Computed values

With PBEsol + defect scattering theory, we obtain for the N interstitial in Ru₂Al₃ (#139) (remark: not checked against measurements) an orientationally averaged specific residual resistivity (dilute limit) of 39.5 μΩ cm per at.%.
With HSE06+rVV10 on r2SCAN+rVV10 geometries, we obtain for single Cu adatom on a free-standing pristine 1H-MoS₂ monolayer (remark: not checked against measurements) an activation energy for penetration of the sheet from the site where it lands of 4.09 eV.
With DFT (r2SCAN), we obtain for an isolated Sn atom dissolved in a-SiOₓ of composition x = 1.5 (charge: 0, configurational average over supercells) (remark: not checked against measurements; the glass is a bond-switching model; an electronic state is unsure) a migration energy barrier to a distance of 10 Å, referenced to the lowest site of 1.60 eV.
With optB88-vdW//r2SCAN+rVV10, we obtain for the reaction [C2H3O2]* + MoCl5 → Cl* + [C2H3O2]MoCl4* at a full inhibitor layer of acetic acid (bound by AcOH → C2H3O2* + ½ H2; 7.6 per nm²), less one molecule per cell, on pristine Ru(0001) (1.57 nm² supercell) (remark: not checked against measurements) an E(adsorbed products) − E(separated reactants) of -2.03 eV.
Calculations on the migration of a substitutional Ag impurity atom into a neighboring V_Ir in Ir (#225) (jump vector (0, 0.5, 0.5) in fractional coordinates, jump length 2.72 Å) with RPBE (remark: not checked against measurements) yield a forward hop barrier of 0.96 eV.
Calculations on Sc substituting for Ga paired with O substituting for N at the 180° domain wall on (213̄0) in wurtzite GaN (kinked IDB*, kink spacing 2½ cells, migrating by kink motion, charge state +1, defect at fractional coordinates (0.333, 0.667, 0) and (-0.333, 0.333, 0) of the nonpolar parent cell, one defect per 87 Å² of wall) with r2SCAN on r2SCAN+rVV10 geometries (remark: not checked against measurements; uncorrected for its images' field, which can attract the wall) yield a maximum cumulative energy rise as the domain wall passes the defect, easier direction of 1.425 eV and a largest overall uphill energy for the domain wall to get past the defect, harder of the two directions of 1.449 eV.
With RPBE//rev-vdW-DF2, we obtain for SiF adsorbed on Rh(211) (surface cell area 1.07 nm²) (remark: the surface itself rearranges; at best metastable in rev-vdW-DF2; a forced packing, past saturation) an integral formation energy per adsorbate at 13.1 nm⁻² coverage, vs. HF(g), SiH₄(g) and H₂(g) of -2.00 eV.
With ωB97X-D3(BJ), we obtain for gaseous GeF4(SMe2)⁻ (doublet, in loosely held pieces, anion of: (dimethyl sulfide)tetrafluorogermanium) a net atomic charge of germanium in the Hirshfeld scheme of 0.36 e, a Hirshfeld q_min(F) of -0.34 e, a most positive F net atomic charge by Hirshfeld partitioning of -0.30 e, a Hirshfeld spin population on the Ge atom of 0.62, a minimum Hirshfeld spin population on any F atom of 0.04 and a highest Hirshfeld spin population among the fluorine atoms of 0.15.